Relaxed structures from a DFT study of Al(CH2CHCH2)Cl2 adsorbed on Al-terminated NiAl(100)

They can include metastable forms and reference structures, such as a clean host or a free molecule. Learned potentials proposed many of the starting structures, and made any amorphous part.

A slab (Al49C3Cl2H5Ni36), relaxed in rev-vdW-DF2 with the first 48 atoms held:
95
Lattice="10.3862 0 0 -3.9947 9.5872 0 0 0 25" pbc="T T F"
Al 1.997 0.4 6
Al 5.992 1.198 6
Al -0.399 1.997 6
Al 3.595 2.796 6
Al 7.59 3.595 6
Al 1.198 4.394 6
Al 5.193 5.193 6
Al -1.198 5.992 6
Al 2.796 6.791 6
Al 6.791 7.59 6
Al 0.399 8.389 6
Al 4.394 9.188 6
Ni 0 0 7.44
Ni 3.995 0.799 7.44
Ni 7.989 1.598 7.44
Ni 1.598 2.397 7.44
Ni 5.593 3.196 7.44
Ni -0.799 3.995 7.44
Ni 3.196 4.794 7.44
Ni 7.19 5.593 7.44
Ni 0.799 6.392 7.44
Ni 4.794 7.19 7.44
Ni -1.598 7.989 7.44
Ni 2.397 8.788 7.44
Al 1.997 0.4 8.881
Al 5.992 1.198 8.881
Al -0.399 1.997 8.881
Al 3.595 2.796 8.881
Al 7.59 3.595 8.881
Al 1.198 4.394 8.881
Al 5.193 5.193 8.881
Al -1.198 5.992 8.881
Al 2.796 6.791 8.881
Al 6.791 7.59 8.881
Al 0.399 8.389 8.881
Al 4.394 9.188 8.881
Ni 0 0 10.321
Ni 3.995 0.799 10.321
Ni 7.989 1.598 10.321
Ni 1.598 2.397 10.321
Ni 5.593 3.196 10.321
Ni -0.799 3.995 10.321
Ni 3.196 4.794 10.321
Ni 7.19 5.593 10.321
Ni 0.799 6.392 10.321
Ni 4.794 7.19 10.321
Ni -1.598 7.989 10.321
Ni 2.397 8.788 10.321
Al 7.58 3.617 11.73
Al 1.991 0.392 11.764
Al 5.972 1.183 11.755
Al -0.395 1.968 11.755
Al 3.587 2.806 11.768
Al 1.216 4.385 11.757
Al 5.19 5.223 11.777
Al -1.186 5.985 11.761
Al 2.836 6.813 11.78
Al 6.767 7.583 11.784
Al 0.406 8.396 11.759
Al 4.386 9.174 11.789
Ni 7.941 1.634 13.146
Ni 5.608 3.216 13.142
Ni -0.812 3.948 13.141
Ni 1.601 2.345 13.245
Ni 0.865 6.418 13.186
Ni -1.611 7.969 13.16
Ni 3.959 0.784 13.251
Ni 3.195 4.837 13.291
Ni 7.213 5.625 13.282
Ni 2.336 8.796 13.347
Ni -3.969 9.541 13.271
Ni 4.85 7.211 13.408
Al 1.153 4.342 14.546
Al 5.967 1.257 14.582
Al -0.449 1.992 14.58
Al 3.624 2.82 14.587
Al 7.591 3.589 14.577
Al 5.228 5.143 14.606
Al -1.142 5.896 14.589
Al 4.378 9.279 14.589
Al 1.985 0.431 14.695
Al 2.799 6.81 14.66
Al 0.281 8.371 14.653
Al 6.881 7.571 14.807
C -1.799 9.234 16.557
C -2.935 8.178 16.662
C -0.361 8.686 16.712
H 0.376 9.517 16.741
Al -0.031 6.516 16.799
Cl 2.334 6.694 16.959
H 6.56 8.669 17.092
H 2.051 0.431 17.323
H -2.691 7.348 17.351
H -0.221 8.308 17.761
Cl -0.488 5.803 18.765

A slab (Al49C3Cl2H5Ni36), relaxed in rev-vdW-DF2 with the first 48 atoms held:
95
Lattice="10.3862 0 0 -3.9947 9.5872 0 0 0 25" pbc="T T F"
Al 1.997 0.4 6
Al 5.992 1.198 6
Al -0.399 1.997 6
Al 3.595 2.796 6
Al 7.59 3.595 6
Al 1.198 4.394 6
Al 5.193 5.193 6
Al -1.198 5.992 6
Al 2.796 6.791 6
Al 6.791 7.59 6
Al 0.399 8.389 6
Al 4.394 9.188 6
Ni 0 0 7.44
Ni 3.995 0.799 7.44
Ni 7.989 1.598 7.44
Ni 1.598 2.397 7.44
Ni 5.593 3.196 7.44
Ni -0.799 3.995 7.44
Ni 3.196 4.794 7.44
Ni 7.19 5.593 7.44
Ni 0.799 6.392 7.44
Ni 4.794 7.19 7.44
Ni -1.598 7.989 7.44
Ni 2.397 8.788 7.44
Al 1.997 0.4 8.881
Al 5.992 1.198 8.881
Al -0.399 1.997 8.881
Al 3.595 2.796 8.881
Al 7.59 3.595 8.881
Al 1.198 4.394 8.881
Al 5.193 5.193 8.881
Al -1.198 5.992 8.881
Al 2.796 6.791 8.881
Al 6.791 7.59 8.881
Al 0.399 8.389 8.881
Al 4.394 9.188 8.881
Ni 0 0 10.321
Ni 3.995 0.799 10.321
Ni 7.989 1.598 10.321
Ni 1.598 2.397 10.321
Ni 5.593 3.196 10.321
Ni -0.799 3.995 10.321
Ni 3.196 4.794 10.321
Ni 7.19 5.593 10.321
Ni 0.799 6.392 10.321
Ni 4.794 7.19 10.321
Ni -1.598 7.989 10.321
Ni 2.397 8.788 10.321
Al 7.593 3.605 11.739
Al 1.224 4.397 11.746
Al 5.203 5.218 11.744
Al 2.004 0.37 11.782
Al 6.001 1.204 11.765
Al -0.395 1.987 11.755
Al 3.581 2.789 11.753
Al -1.21 5.994 11.76
Al 2.775 6.798 11.777
Al 6.781 7.61 11.783
Al 0.388 8.375 11.759
Al 4.398 9.174 11.767
Ni 4.043 0.78 13.197
Ni 8.004 1.621 13.193
Ni 5.598 3.232 13.177
Ni -0.78 3.989 13.158
Ni 3.283 4.801 13.243
Ni 0.721 6.383 13.247
Ni 2.365 8.824 13.247
Ni -0.009 0.069 13.299
Ni 1.555 2.349 13.252
Ni 7.206 5.595 13.264
Ni 4.731 7.171 13.292
Ni -1.59 7.902 13.307
Al 3.582 2.747 14.536
Al 1.269 4.393 14.5
Al 2.046 0.361 14.601
Al 7.624 3.578 14.586
Al 5.23 5.19 14.625
Al 2.716 6.796 14.595
Al 6.753 7.628 14.567
Al 0.395 8.394 14.609
Al 4.363 9.204 14.565
Al 5.993 1.238 14.686
Al -0.406 2.056 14.725
Al -1.194 5.899 14.741
C -0.941 2.585 16.611
C 8.334 3.665 16.638
C -1.547 5.143 16.595
Al 6.305 2.671 16.82
Cl 5.186 4.758 16.942
H -2.319 5.792 17.045
H 9.079 1.67 17.113
H -0.076 2.93 17.21
H -0.659 5.221 17.252
H 7.87 3.61 17.657
Cl 6.179 1.968 18.837

A slab (Al49C3Cl2H5Ni36), relaxed in rev-vdW-DF2 with the first 48 atoms held:
95
Lattice="10.3862 0 0 -3.9947 9.5872 0 0 0 25" pbc="T T F"
Al 1.997 0.4 6
Al 5.992 1.198 6
Al -0.399 1.997 6
Al 3.595 2.796 6
Al 7.59 3.595 6
Al 1.198 4.394 6
Al 5.193 5.193 6
Al -1.198 5.992 6
Al 2.796 6.791 6
Al 6.791 7.59 6
Al 0.399 8.389 6
Al 4.394 9.188 6
Ni 0 0 7.44
Ni 3.995 0.799 7.44
Ni 7.989 1.598 7.44
Ni 1.598 2.397 7.44
Ni 5.593 3.196 7.44
Ni -0.799 3.995 7.44
Ni 3.196 4.794 7.44
Ni 7.19 5.593 7.44
Ni 0.799 6.392 7.44
Ni 4.794 7.19 7.44
Ni -1.598 7.989 7.44
Ni 2.397 8.788 7.44
Al 1.997 0.4 8.881
Al 5.992 1.198 8.881
Al -0.399 1.997 8.881
Al 3.595 2.796 8.881
Al 7.59 3.595 8.881
Al 1.198 4.394 8.881
Al 5.193 5.193 8.881
Al -1.198 5.992 8.881
Al 2.796 6.791 8.881
Al 6.791 7.59 8.881
Al 0.399 8.389 8.881
Al 4.394 9.188 8.881
Ni 0 0 10.321
Ni 3.995 0.799 10.321
Ni 7.989 1.598 10.321
Ni 1.598 2.397 10.321
Ni 5.593 3.196 10.321
Ni -0.799 3.995 10.321
Ni 3.196 4.794 10.321
Ni 7.19 5.593 10.321
Ni 0.799 6.392 10.321
Ni 4.794 7.19 10.321
Ni -1.598 7.989 10.321
Ni 2.397 8.788 10.321
Al 2.825 6.801 11.743
Al 1.993 0.395 11.793
Al 5.965 1.188 11.768
Al -0.404 1.988 11.768
Al 3.569 2.77 11.765
Al 7.582 3.611 11.758
Al 1.2 4.365 11.757
Al 5.209 5.205 11.75
Al -1.187 6 11.765
Al 6.801 7.607 11.776
Al 0.393 8.393 11.772
Al 4.403 9.199 11.795
Ni 7.956 1.629 13.235
Ni 5.535 3.186 13.186
Ni -0.793 3.972 13.249
Ni 3.217 4.797 13.163
Ni 7.204 5.663 13.246
Ni 0.891 6.362 13.179
Ni 2.413 8.778 13.223
Ni 3.923 0.774 13.334
Ni 1.551 2.326 13.324
Ni 4.848 7.223 13.252
Ni -1.63 8.016 13.289
Ni -3.981 9.581 13.288
Al 7.527 3.647 14.541
Al 5.968 1.195 14.59
Al -0.471 2.006 14.639
Al 3.574 2.824 14.594
Al 1.239 4.395 14.566
Al 5.18 5.178 14.557
Al -1.126 5.987 14.551
Al 2.852 6.784 14.585
Al 0.429 8.327 14.569
Al 4.353 9.201 14.711
Al 1.968 0.378 14.83
Al 6.782 7.558 14.772
C 1.845 0.134 16.839
C 7.027 7.493 16.772
Cl -0.683 2.393 16.92
H -2.399 6.945 16.933
Al 9.235 0.07 17.147
H -1.187 9.209 17.067
H 6.245 6.862 17.235
H 1.907 1.122 17.327
C -3.307 8.888 17.392
H -3.212 8.817 18.498
Cl 3.822 9.513 18.744

A slab (Al49C3Cl2H5Ni36), relaxed in rev-vdW-DF2 with the first 48 atoms held:
95
Lattice="10.3862 0 0 -3.9947 9.5872 0 0 0 25" pbc="T T F"
Al 1.997 0.4 6
Al 5.992 1.198 6
Al -0.399 1.997 6
Al 3.595 2.796 6
Al 7.59 3.595 6
Al 1.198 4.394 6
Al 5.193 5.193 6
Al -1.198 5.992 6
Al 2.796 6.791 6
Al 6.791 7.59 6
Al 0.399 8.389 6
Al 4.394 9.188 6
Ni 0 0 7.44
Ni 3.995 0.799 7.44
Ni 7.989 1.598 7.44
Ni 1.598 2.397 7.44
Ni 5.593 3.196 7.44
Ni -0.799 3.995 7.44
Ni 3.196 4.794 7.44
Ni 7.19 5.593 7.44
Ni 0.799 6.392 7.44
Ni 4.794 7.19 7.44
Ni -1.598 7.989 7.44
Ni 2.397 8.788 7.44
Al 1.997 0.4 8.881
Al 5.992 1.198 8.881
Al -0.399 1.997 8.881
Al 3.595 2.796 8.881
Al 7.59 3.595 8.881
Al 1.198 4.394 8.881
Al 5.193 5.193 8.881
Al -1.198 5.992 8.881
Al 2.796 6.791 8.881
Al 6.791 7.59 8.881
Al 0.399 8.389 8.881
Al 4.394 9.188 8.881
Ni 0 0 10.321
Ni 3.995 0.799 10.321
Ni 7.989 1.598 10.321
Ni 1.598 2.397 10.321
Ni 5.593 3.196 10.321
Ni -0.799 3.995 10.321
Ni 3.196 4.794 10.321
Ni 7.19 5.593 10.321
Ni 0.799 6.392 10.321
Ni 4.794 7.19 10.321
Ni -1.598 7.989 10.321
Ni 2.397 8.788 10.321
Al 6.818 7.601 11.741
Al 2.001 0.411 11.759
Al 6.019 1.203 11.788
Al -0.439 2.001 11.765
Al 3.585 2.794 11.763
Al 7.574 3.572 11.788
Al 1.181 4.434 11.765
Al 5.199 5.154 11.755
Al -1.173 5.973 11.77
Al 2.797 6.795 11.775
Al 0.416 8.397 11.754
Al 4.371 9.188 11.767
Ni 4.865 7.143 13.135
Ni 10.344 0.022 13.202
Ni 4.063 0.784 13.203
Ni 1.508 2.468 13.213
Ni 7.211 5.603 13.166
Ni -1.524 7.973 13.198
Ni 5.541 3.119 13.335
Ni -0.853 3.936 13.304
Ni 3.212 4.782 13.257
Ni 0.808 6.523 13.302
Ni 2.343 8.811 13.286
Ni 7.963 1.567 13.385
Al 1.988 0.384 14.464
Al 1.164 4.489 14.53
Al 3.5 2.758 14.597
Al 7.538 3.632 14.626
Al 5.23 5.205 14.572
Al -1.223 5.984 14.598
Al 2.868 6.798 14.593
Al 6.838 7.609 14.565
Al 4.409 9.076 14.564
Al -0.386 1.953 14.706
Al 5.99 1.179 14.825
Al 0.33 8.433 14.844
C 5.667 0.563 16.729
C 0.658 8.967 16.812
Al 2.252 0.91 16.87
Cl 3.225 3.042 16.942
H 6.651 0.249 17.121
Cl -0.006 1.766 17.099
H 1.192 8.076 17.197
H 5.347 1.404 17.366
C -0.524 9.233 17.79
H -1.085 8.298 17.968
H -0.142 9.58 18.767

A slab (Al49C3Cl2H5Ni36), relaxed in rev-vdW-DF2 with the first 48 atoms held:
95
Lattice="10.3862 0 0 -3.9947 9.5872 0 0 0 25" pbc="T T F"
Al 1.997 0.4 6
Al 5.992 1.198 6
Al -0.399 1.997 6
Al 3.595 2.796 6
Al 7.59 3.595 6
Al 1.198 4.394 6
Al 5.193 5.193 6
Al -1.198 5.992 6
Al 2.796 6.791 6
Al 6.791 7.59 6
Al 0.399 8.389 6
Al 4.394 9.188 6
Ni 0 0 7.44
Ni 3.995 0.799 7.44
Ni 7.989 1.598 7.44
Ni 1.598 2.397 7.44
Ni 5.593 3.196 7.44
Ni -0.799 3.995 7.44
Ni 3.196 4.794 7.44
Ni 7.19 5.593 7.44
Ni 0.799 6.392 7.44
Ni 4.794 7.19 7.44
Ni -1.598 7.989 7.44
Ni 2.397 8.788 7.44
Al 1.997 0.4 8.881
Al 5.992 1.198 8.881
Al -0.399 1.997 8.881
Al 3.595 2.796 8.881
Al 7.59 3.595 8.881
Al 1.198 4.394 8.881
Al 5.193 5.193 8.881
Al -1.198 5.992 8.881
Al 2.796 6.791 8.881
Al 6.791 7.59 8.881
Al 0.399 8.389 8.881
Al 4.394 9.188 8.881
Ni 0 0 10.321
Ni 3.995 0.799 10.321
Ni 7.989 1.598 10.321
Ni 1.598 2.397 10.321
Ni 5.593 3.196 10.321
Ni -0.799 3.995 10.321
Ni 3.196 4.794 10.321
Ni 7.19 5.593 10.321
Ni 0.799 6.392 10.321
Ni 4.794 7.19 10.321
Ni -1.598 7.989 10.321
Ni 2.397 8.788 10.321
Al 5.984 1.189 11.748
Al 4.394 9.177 11.734
Al 2.008 0.403 11.769
Al -0.425 2.02 11.758
Al 3.589 2.79 11.758
Al 7.599 3.605 11.77
Al 1.196 4.405 11.755
Al 5.21 5.17 11.772
Al -1.203 6.005 11.766
Al 2.791 6.787 11.785
Al 6.81 7.591 11.767
Al 0.398 8.376 11.771
Ni 10.369 0.038 13.164
Ni 4.041 0.751 13.24
Ni 7.927 1.559 13.224
Ni 1.532 2.425 13.23
Ni 5.614 3.123 13.235
Ni 3.183 4.805 13.25
Ni 4.816 7.148 13.212
Ni 2.381 8.793 13.198
Ni -0.769 4.059 13.298
Ni 7.214 5.616 13.284
Ni 0.778 6.394 13.265
Ni -1.52 8.014 13.326
Al 3.588 2.759 14.515
Al 4.404 9.149 14.517
Al 1.978 0.45 14.581
Al -0.472 1.987 14.582
Al 7.601 3.584 14.568
Al 1.24 4.371 14.63
Al 5.203 5.142 14.601
Al -1.213 6.02 14.643
Al 6.786 7.655 14.561
Al 6.003 1.207 14.728
Al 2.838 6.818 14.68
Al 0.482 8.439 14.777
C 5.837 0.59 16.637
Al 1.402 6.653 16.84
C 0.8 9.059 16.822
H 6.835 0.185 16.897
Cl -1.071 6.213 16.898
H -0.209 9.495 16.943
Cl 1.486 4.225 16.97
H 5.656 1.407 17.361
C 1.13 8.159 18.045
H 2.002 8.532 18.596
H 0.286 8.033 18.735
